Simulation summary

Sr3SnS4 (Pmm2) / r2SCAN+rVV10 shifted to the HSE06 gap / calculated absorption onset energy minus bandgap: 0.02 eV / direct absorption onset at α = 10 μm⁻¹: 2.55 eV / direct contribution to the absorption coefficient at 589 nm: 6.7 per μm / ideal solar cell efficiency for a 0.5 μm thick absorber with direct absorption only: 32.3 %
ZnVSi2O6 (C2/c) / r2SCAN+U shifted to the HSE06 gap / calculated absorption onset energy minus bandgap: 1.64 eV / direct absorption onset at α = 10 μm⁻¹: 5.79 eV / direct contribution to the absorption coefficient at 589 nm: 0.00 per μm / ideal solar cell efficiency for a 0.5 μm thick absorber with direct absorption only: 2.2 %
RaIrF6 (R-3m) / r2SCAN shifted to the HSE06 gap / calculated absorption onset energy minus bandgap: 0.09 eV / direct absorption onset at α = 10 μm⁻¹: 2.33 eV / direct contribution to the absorption coefficient at 589 nm: 0.00 per μm / ideal solar cell efficiency for a 0.5 μm thick absorber with direct absorption only: 6.0 %
ZnInAlTe4 (I-4) / r2SCAN+rVV10 shifted to the HSE06 gap / calculated absorption onset energy minus bandgap: 0.32 eV / direct absorption onset at α = 10 μm⁻¹: 2.64 eV / direct contribution to the absorption coefficient at 589 nm: 0.00 per μm / ideal solar cell efficiency for a 0.5 μm thick absorber with direct absorption only: 14.9 %
rhombohedral ordered ZnTe$_{0.5}$Se$_{0.5}$ (R3m) / r2SCAN+rVV10 shifted to the HSE06 gap / calculated absorption onset energy minus bandgap: 0.36 eV / direct absorption onset at α = 10 μm⁻¹: 3.47 eV / direct contribution to the absorption coefficient at 589 nm: 1.9 per μm / ideal solar cell efficiency for a 0.5 μm thick absorber with direct absorption only: 23.0 %
C11H9N5O6 (P-1) / r2SCAN+rVV10 shifted to the HSE06 gap / calculated absorption onset energy minus bandgap: 0.02 eV / direct absorption onset at α = 10 μm⁻¹: 3.28 eV / direct contribution to the absorption coefficient at 589 nm: 0.00 per μm / ideal solar cell efficiency for a 0.5 μm thick absorber with direct absorption only: 7.8 %
monoclinic GdLiS$_{3}$Sr (C2/m) / r2SCAN shifted to the HSE06 gap / calculated absorption onset energy minus bandgap: 0.47 eV / direct absorption onset at α = 10 μm⁻¹: 3.67 eV / direct contribution to the absorption coefficient at 589 nm: 0.00 per μm / ideal solar cell efficiency for a 0.5 μm thick absorber with direct absorption only: 3.8 %
rhombohedral La$_{2}$MnO$_{12}$Ra$_{2}$W$_{2}$ (R$\bar{3}$m) / r2SCAN+U shifted to the HSE06 gap / calculated absorption onset energy minus bandgap: 0.17 eV / direct absorption onset at α = 10 μm⁻¹: 2.89 eV / direct contribution to the absorption coefficient at 589 nm: 0.00 per μm / ideal solar cell efficiency for a 0.5 μm thick absorber with direct absorption only: 8.0 %